We ran DFT (PBEsol) on CaLaAsTe (R3m) and found that its hole effective mass m_h* harmonically averaged over directions is 0.464 m_e, its polycrystalline shear modulus in the Voigt-Reuss-Hill approximation is 30.99 GPa, its isotropic Young's modulus in the Voigt–Reuss–Hill (VRH) scheme is 77.53 GPa, its elastic stiffness constant C11 is 94.54 GPa and its elastic stiffness constant C12 is 28.40 GPa.